DFT results

PBEsol predicts that a (001)-oriented Ca₂NH surface (Fd3̄m, cubic) (12.5 Å thick film) has an EA of 1.5 eV.

LDA gives a sheet of MnTe₂S₆ (C2/m, monoclinic) (1 monolayer) an EA of 5.7 eV.

r2SCAN gives a (010)-oriented Cd₂MgSSe₂ surface (Immm, orthorhombic) (11.0 Å thick film) an EA of 4.4 eV.

HSE06 predicts that the (010) surface of GaAl4P2Sb3 (Cm) (6.2 Å film) has an EA of 4.8 eV.

LDA gives a (112̄0)-oriented ScY₂N₃ surface (P3̄m1, trigonal) (10.0 Å thick film) an EA of 2.8 eV.

HSE06 gives a (010)-oriented GaScY₂N₄ surface (C2/m, monoclinic) (6.5 Å thick film) an EA of 1.7 eV.

HSE06 predicts that a (010)-oriented InSc₃N₄ surface (Pmmn, orthorhombic) (11.3 Å thick film) has an EA of 2.5 eV.

N12-SX predicts that a (112̄0)-oriented CdNa₂STe surface (P3m1, trigonal) (11.4 Å thick film) has an EA of 2.5 eV.

HSE06 gives a (010)-oriented Pb₆Se₅Te surface (C2/m, monoclinic) (13.1 Å thick film) an EA of 3.5 eV.

r2SCAN+rVV10 predicts that a sheet of V₂NiF₁₂ (P1̄, triclinic) (1 monolayer) has an EA of 6.9 eV.

r2SCAN predicts that a (112̄0)-oriented Mg₂CaAsSb surface (P3m1, trigonal) (11.2 Å thick film) has an EA of 3.1 eV.

BLYP gives a (112̄0)-oriented HgCd₄S₂Se₃ surface (R3m, rhombohedral) (4.2 Å thick film) an EA of 3.5 eV.

HSEsol gives the (11-20) surface of wurtzite MgS (P63mc) (14.1 Å film) an EA of 2.8 eV.

TM gives a (112̄0)-oriented CaKBr₃ surface (R3̄, rhombohedral) (7.6 Å thick film) an EA of 2.3 eV.

PBEsol predicts that a (110)-oriented SrSiAs₂ surface (I4̄2d, tetragonal) (5.0 Å thick film) has an EA of 3.3 eV.

r2SCAN predicts that a (010)-oriented CrSrBaO₄ surface (P2₁/m, monoclinic) (11.5 Å thick film) has an EA of 2.3 eV.